Computed values

CrZn4 (I4/m, No. 87), (110)-oriented surface, 4.2 Å thick / hybrid DFT (HSE06) / work function Φ: 3.98 eV
BaTiO3 (C2/c, No. 15), (110)-oriented surface, 15.1 Å thick / optPBE-vdW / CBM depth below vacuum: 2.12 eV; vs measured: BaTiO3 (phase not stated): electron affinity 3.82 eV (conduction band minimum relative to vacuum)
Nb3Ru4Al (P4/mmm), (110) surface, 6.5 Å film / DFT-PBEsol / density of states N(E) averaged over approximately EF ± 0.2 eV: 0.675 states/eV per atom
HfZr2SnSe8 (P-3m1), Pb substituting for Sn, 1 in 4 / optB88-vdW (remark: doubtful: it includes the strain energy of another functional's geometry) / substitution energy E_sub: 1.03 eV
Pb7S2Se5 (C2/m, No. 12), bismuth on the sulfur site (Bi_S), 1 out of 6 / DFT (r2SCAN) / substitution energy E_sub: 2.49 eV
Mg2ScCu (I4/mmm, No. 139), (100)-oriented surface, 11.1 Å thick / DFT (r2SCAN) (remark: doubtful) / density of states N(E) averaged over approximately EF ± 0.2 eV: 0.620 states/eV per atom
Ti8CO4 (P-4m2, No. 115), hydrogen on the oxygen site (H_O) (site 2 of 3), 1 out of 8 / GFN1-xTB (tight binding) / density of states N(E) averaged over approximately EF ± 0.4 eV: 2.274 states/eV per atom
YB6 (Pm-3m, No. 221), (110)-oriented surface, 14.4 Å thick / HISS (remark: doubtful: it includes the strain energy of another functional's geometry) / E_surf: 3.10 J/m²
Au5Ag (P4/mmm, No. 123), neutral vacancy on the silver sublattice (V_Ag), cell size N_atoms = 24 / MS-B86bl / density of states N(E) averaged over approximately EF ± 0.4 eV: 0.307 states/eV per atom
CdGePAs (Cc) / DFT (LDA) / calculated E_gap (HOMO-LUMO): 0.099 eV
CaB4O7 (Pmn21, No. 31), antimony on the calcium site (Sb_Ca), 1 out of 4 / DD-PBE0 / calculated widest gap in the density of states around EF: 3.671 eV / calculated E_gap (HOMO-LUMO): 2.926 eV / total spin moment per cell: 1 Bohr magnetons / largest single-site spin moment (m_max): 0.265 Bohr magnetons
Fe4Co3 (I4/mmm, No. 139), (100)-oriented surface, 5.6 Å thick / hybrid DFT (HSE06) (remark: doubtful: the cells may be in different spin or electronic states, so their differences needn't come from the stated change) / density of states N(E) averaged over approximately EF ± 0.2 eV: 0.284 states/eV per atom / spin polarization P close to the Fermi level: -25.85 % / largest single-site spin moment (m_max): 3.489 Bohr magnetons
FeRhS4 (P21/c, No. 14), (001)-oriented surface, 11.0 Å thick / DFT (r2SCAN) / mean NN distance: 2.199 angstrom / film thickness (nucleus to nucleus): 9.672 angstrom / smallest interatomic separation: 2.151 angstrom
CrS2 (R3m, No. 160), two-dimensional crystal, 1L / r2SCAN+D3(BJ) / cleaving energy: 0.42 J/m²
Ta5Nb2, (101)-oriented slab, t_film ≈ 10 Å, surface ∥ parent {710}_cubic, outermost Ta → Ti / DFT-PBEsol / work function Φ: 3.58 eV
Ag5SbS4 (Cmc21), Pb substituting for Sb, 1 in 4 / hybrid DFT (HSE06) (remark: doubtful: a missing or small moment may come from starting with too little spin, or none) / calculated E_gap (HOMO-LUMO): 0.000 eV